ordered Mg$_{0.5}$Cd$_{0.5}$Te (R3m, rhombohedral), -3% uniaxial strain along [0001], other dimensions held / r²SCAN0 / theoretical smallest direct gap 3.113 eV
CuNi$_{6}$Ta (P$\bar{6}$m2, hexagonal) / HSE06 / density of states within about 0.2 eV of the Fermi energy 0.283 states/eV per atom
W2Mo2Te5Se3 (Pm) / rev-vdW-DF2 / hole conductivity effective mass (directional harmonic mean) 1.305 m_0 / energy of mixing ΔE$_{mix}$ (reference states: WMoSe$_{4}$ and WMoTe$_{4}$, both in space group P$\bar{6}$m2) 22.44 meV/atom
Ag3HF2 (P-3m1) / r²SCAN / mass density 7.755 g/cm^3 / mean nearest-neighbour (NN) spacing 2.302 Å / a-axis lattice constant 3.186 Å / c lattice constant 8.833 Å / average distance from the Ag site to its 6 nearest neighbors 2.367 Å
FeSi (P6/mmm, hexagonal) / PBEsol / lowest zone-center optical phonon frequency (negative if imaginary) 175.8 cm⁻¹
AlGaMgS$_{2}$SeTe (P1, triclinic), +1.6% biaxial strain in the (001) plane, other dimensions held / HSE06 / theoretical smallest direct gap 2.916 eV / strain energy per atom 3.331 meV/atom / average in-plane normal stress (+ tensile, − compressive) 1.258 GPa
Br$_{6}$Rb$_{2}$Sn (I4/m, tetragonal) / r²SCAN (remark: without LO-TO splitting) / top zone-centre optical mode 212 cm⁻¹
In$_{2}$O$_{7}$Si$_{2}$ (C2/m, monoclinic) / HSE06 / theoretical smallest direct gap 4.812 eV
Al$_{5}$As$_{5}$GaN (P3m1, trigonal) / r²SCAN / hole conductivity effective mass (directional harmonic mean) 0.231 m_0
Pt$_{5}$Tl (Cmmm, orthorhombic) / HSE06 / mean atomic volume 16.1 Å³ per atom
Ca$_{2}$Pt$_{2}$Sn (Immm, orthorhombic) / PET-MAD-S 1.6 (machine-learned potential) / mean atomic volume 22.7 Å³ per atom
ScRhAu2 (P4/mmm), +1.5% uniaxial strain along [110] / LDA / mean atomic volume 15.9 Å³ per atom